Simulation summary

AlN (aluminum nitride) in P6$_3$mc, I$_2$ stacking fault on (0001), hole concentration 10×10²⁰ cm⁻³; PBEsol on r²SCAN geometries (remark: not checked against measurements); fault energy 192 mJ/m²
slip-type basal fault I2 on (0001) in a random hcp Ru$_{0.667}$Ir$_{0.333}$ alloy, in the absence of segregation; PBEsol on r²SCAN geometries (remark: the same calculation in r2SCAN missed its lab check); fault energy 411 mJ/m²
Ag (silver) in Fm$\bar{3}$m, twin lamella with a thickness of 3d (d = interplanar spacing) on (111), both interfaces combined; PBEsol on r²SCAN geometries (remark: not checked against measurements); fault energy 25.8 mJ/m²
GaSb (gallium antimonide) in F$\bar{4}$3m, embedded four-layer slab with hexagonal stacking on (111), both interfaces combined; HSE06 on r²SCAN geometries (remark: not checked against measurements); fault energy 88.6 mJ/m²
Zn (zinc) in P6$_3$/mmc, I$_2$ stacking fault on (0001); LDA on r²SCAN geometries (remark: not checked against measurements); fault energy 142 mJ/m²
Os (osmium) in P6$_3$/mmc, (0001) I1 intrinsic stacking fault, 2% in-plane biaxial compression; r2SCAN (remark: not checked against measurements); fault energy 382 mJ/m²
SiC in F-43m, coherent twin boundary on (111), a rotation twin, under 3% tensile strain along the plane's normal, counting the work against that constant stress; LDA on r²SCAN geometries (remark: not checked against measurements); fault energy -24.2 mJ/m²
BN (boron nitride) in F$\bar{4}$3m, intrinsic stacking fault (ISF) on (111); PBEsol on r²SCAN geometries; fault energy 178 mJ/m²
InN in P63mc, I1 stacking fault on (0001), under 2% compressive biaxial strain in the plane; LDA on r²SCAN geometries (remark: not checked against measurements); fault energy 26.7 mJ/m²
(111) planar fault of intrinsic type in a random face-centered cubic Ir$_{0.667}$Ru$_{0.333}$ alloy, in the absence of segregation; r2SCAN (remark: this method missed its lab check); fault energy 166 mJ/m²
ZnS in F-43m, inclusion of four hexagonally stacked layers on (111), both faces together; r2SCAN (remark: not checked against measurements); fault energy 25.4 mJ/m²; fault energy before relaxation 26.2 mJ/m²
Ir (iridium) in Fm$\bar{3}$m, coherent (111) twin boundary, 2% in-plane biaxial compression; LDA on r²SCAN geometries (remark: not checked against measurements); fault energy 195 mJ/m²
MoSi$_2$ (molybdenum disilicide) in I4/mmm, stacking fault in the (110) plane, translation vector 1/4[1$\bar{1}$1], at a constant stress giving 3% contraction along the plane normal, with the work against it counted; r2SCAN (remark: this method missed its lab check); fault energy 186 mJ/m²
InP (indium phosphide) in F$\bar{4}$3m, APB on (110), with lateral offset from the ideal structure, compressive in-plane strain of 2% along both axes; HSE06 on r²SCAN geometries (remark: not checked against measurements); fault energy 498 mJ/m²
GaN (gallium nitride) in P6$_3$mc, IDB*-type inversion domain boundary on the (10$\bar{1}$0) plane, 2% in-plane biaxial compression; PBEsol on r²SCAN geometries (remark: not checked against measurements); fault energy 397 mJ/m²
(111) intrinsic stacking fault in a zinc-blende Al$_{0.5}$In$_{0.5}$As random alloy, in the absence of segregation; HSE06 on r²SCAN geometries (remark: the same calculation in r2SCAN missed its lab check); fault energy 22.2 mJ/m²
Cu (copper) in Fm$\bar{3}$m, intrinsic stacking fault (ISF) on (111), ε$_⊥$ = −3% (tension positive), energies as enthalpies at the resulting constant normal stress; PBEsol on r²SCAN geometries (remark: not checked against measurements); fault energy 58.6 mJ/m²
BeO (beryllium oxide) in P6$_3$mc, (0001) I1 intrinsic stacking fault; LDA on r²SCAN geometries (remark: not checked against measurements); fault energy 31.0 mJ/m²
InAs (indium arsenide) in F$\bar{4}$3m, APB on (110), after in-plane rigid-body translation from the ideal structure, hole concentration 10×10²⁰ cm⁻³; HSE06 on r²SCAN geometries (remark: not checked against measurements; the cell has little or no gap); fault energy 321 mJ/m²
BAs in F-43m, extrinsic stacking fault on (111); r2SCAN (remark: not checked against measurements); fault energy 37.0 mJ/m²; fault energy before relaxation 46.6 mJ/m²
Ge (germanium) in Fd$\bar{3}$m, intrinsic stacking fault (ISF) on (111), hole concentration 10×10²⁰ cm⁻³; PBEsol on r²SCAN geometries (remark: not checked against measurements); fault energy 65.6 mJ/m²
Ti (titanium) in P6$_3$/mmc, (0001) ESF; PBEsol on r²SCAN geometries (remark: not checked against measurements); fault energy 441 mJ/m²
Hf (hafnium) in P6$_3$/mmc, I$_2$ stacking fault on (0001), 2% biaxial tensile strain in the plane; RPBE on r²SCAN geometries (remark: not checked against measurements); fault energy 315 mJ/m²
GaP (gallium phosphide) in P6$_3$mc, (0001) I1 intrinsic stacking fault; HSE06 on r²SCAN geometries (remark: not checked against measurements); fault energy -23.2 mJ/m²